First-principles data

Within r²SCAN, the Cr_V defect in divanadium nitride in P-31m, No. 162 is found to have a partial charge on chromium from Bader analysis of 0.62 e, a magnetic moment on the Cr atom of 1.66 μ_B, a defect relaxation volume of -0.4 Å³ and a minimum Cr-N distance of 1.95 Å. Within RPBE//rev-vdW-DF2, the reaction Ni(EtCp)2* → Ni(cyclo[C(CHCH3)CHCHCHCH])(EtCp)* + H* on Ni/Si-terminated NiSi(111) precovered with 1.3 (EtCp) per nm² (1.54 nm² cell) (remark: this method puts whole depositions too far uphill) is found to have a reaction energy with each species adsorbed separately of -0.15 eV. Within r2SCAN-D4//ωB97X-D3(BJ), gaseous NiH(dmap) (dmap: 1-dimethylamino-2-propoxide) (remark: the singlet is spin-contaminated, so the true gap may be twice this) is found to have a singlet–triplet splitting E(S) − E(T) of 31.1 kJ mol⁻¹. Ti diffusion along the Σ3(111)[1-10] symmetric tilt GB in bcc W was studied in r²SCAN (remark: this method missed its lab check), where its E_m of the substitutional Ti–W vacancy pair along [1-10] equals 1.95 eV, its E_m of the substitutional Ti–W vacancy pair along [11-2] equals 1.95 eV, its Ti interstitial/interstitialcy migration energy, [1-10] direction equals 1.67 eV and its Ti interstitial/interstitialcy migration energy, [11-2] direction equals 1.67 eV. Within TASK, substitutional Mg on the Ga site near the interface of Al2O3 on Al0.25Ga0.75N(0001) (3.5 Å into the Al0.25Ga0.75N from interface 1, the Ga face, (0001), of Al0.25Ga0.75N against Al2O3) (remark: one site in one model; the same calculation in HSE06 missed its lab check) is found to have a thermodynamic charge transition level ε(0/-1) referenced to the Al0.25Ga0.75N valence band maximum of 0.07 eV. An O atom (bonded to 1 Si at 1.62 Å and 2 In at 2.04 to 2.36 Å; 3.1 Å from the defect's centre; 0.5 Å into the amorphous InGaZnO4 from the interface) at an O vacancy with added 2 H (charge +2; 1.1 Å into the amorphous SiO2 from the interface) in a stack of amorphous SiO2 on amorphous InGaZnO4 (model 2) was studied in HSE06 (remark: one small model of the interface), where its ground-state IAO charge of O equals -0.89 e. Within r2SCAN with half a core hole, an O atom (neighbours Ga at 1.86 Å (which has 4 O), In at 2.05 Å (4 O), In at 2.37 Å (6 O); 2.42 Å from the defect) at an O vacancy (charge 0; the missing O was bonded to 2 In and 1 Ga; nearest metals In at 1.6 Å, Ga at 1.6 Å, In at 2.3 Å, In at 3.2 Å and Ga at 3.5 Å) in a-InGaO (In:Ga = 3:1) (1 eV broadening, energy scale calibrated to ZnO's measured peak) (remark: such values missed their lab check; a learned potential made the glass) is found to have a photon energy of the 5th of 5 absorption maxima at the oxygen K edge of 547.1 eV. Within r2SCAN + dilute-defect thermodynamics, moly disilicide in I4/mmm, No. 139 (0.2 at.% excess Si) (remark: this method missed its lab check on diffusion in compounds; a lower path may exist; may not be converged with the cell's size) is found to have an apparent basal-plane diffusion activation energy at 300 °C, Si antisite–vacancy complex mechanism, formation plus migration of 4.44 eV and an effective activation energy for Mo interstitial-mediated diffusion in the basal plane at 300 °C (formation + migration) of 12.52 eV.